ordered Hf₀.₅Zr₀.₅O₂ (#11), in the HfTiO₄ lattice
functional: HSE
computed Eg: 6.33 eV

Cu2HgSnS2Te2 (C2)
functional: GGA-PBEsol
cell volume per atom: 24.8 A^3/atom

WOCl4 (I4)
functional: HSE12+SOC
computed lowest direct band-gap energy E_dir: 3.236 eV

SrGaPO (P3m1)
functional: r²SCAN
remark: doubtful: two programs disagree under PBEsol
mean Sr-site bond distance (CN = 3): 2.430 Å

CuRh₂W (#139)
functional: HSE
remark: doubtful: it includes the strain energy of another functional's geometry
heat of formation: -0.21 eV per atom

WPt8 (I4/mmm)
functional: PET-OMat-S (machine-learned potential)
bulk modulus B0: 253 GPa

AlRuTi (#107)
functional: rev-vdW-DF2
net magnetization: 0.23 Bohr magnetons per atom

SrMgAu2Si2 (P-3m1), on the lattice of SrMgCu2Si2
functional: HSEsol
density of states within about 0.2 eV of the Fermi energy: 0.288 states/eV per atom

AlMnRh₂ (#123)
functional: GGA-PBEsol
density of states within about 0.2 eV of the Fermi energy: 0.443 states/eV per atom
mean carrier speed at the Fermi energy: 3.024 10⁵ m/s
electron spin polarization in an energy window around EF: 81.74 %
max. atomic spin moment ms: 3.425 μB

Mn₃O₈V₂ (#2)
functional: r2SCAN+rVV10
remark: doubtful
harmonic mean of the directional hole effective masses: 0.978 m_0

rock-salt CTa
functional: r²SCAN
heat of formation: -0.74 eV per atom
measured: formation enthalpy = -144.63 kJ/mol (298 K)

Ti2TaAl3 (Pmmm)
functional: r2SCAN-L
cell volume per atom: 16.1 A^3/atom

AlCdO₄Sc (#160)
functional: PET-OMAD-S (machine-learned potential)
bulk modulus B0: 165 GPa

SiGe (P-4m2)
functional: HSE
computed lowest direct band-gap energy E_dir: 1.060 eV

AsV₃ (#223), in the V₃P lattice
functional: GGA-PBEsol
remark: without LO-TO splitting
highest-frequency Γ mode without LO–TO splitting: 356 1/cm

K2BaSnI6 (R3)
functional: DD-r2SCANH
computed lowest direct band-gap energy E_dir: 4.590 eV

AuCuGa₄ (#123)
functional: PET-OMat-S (machine-learned potential)
heat of formation: -0.16 eV per atom

Ag₂RuW (#40)
functional: AM05
density of states within about 0.2 eV of the Fermi energy: 0.528 states/eV per atom

ordered Cd₀.₂₅Mg₀.₇₅Se₀.₅S₀.₂₅Te₀.₂₅ (#8)
functional: HSE
heat of formation: -1.17 eV per atom

B₂MgO₆Sr₂ (#12)
functional: PET-OMat-S (machine-learned potential)
orientation-averaged phonon thermal conductivity at 300 K: 2.233 W/(m K)
isotropic average of the lattice thermal conductivity tensor at 300 K in the absence of isotopic disorder: 2.273 W/(m K)

GaIrMgTi (#216)
functional: r²SCAN
ρ_calc: 9.304 g/cm^3
mean nearest-neighbor separation: 2.685 Å
cell parameter a: 6.202 Å
mean Ga-site bond distance (CN = 8): 2.685 Å

Al₃B₂NP₄ (#160), in the Ga₃B₂NP₄ lattice
functional: HSE
computed Eg: 0.87 eV

ZrVI6 (P-31m)
functional: HSE06+D3(BJ)
remark: not the ground state
net magnetization: 0.38 Bohr magnetons per atom

Mg3ZnSi4O12 (C2)
functional: r²SCAN
average bond length from Zn to its 4 closest atoms: 1.943 Å
average bond length from Mg to its 4 closest atoms: 1.931 Å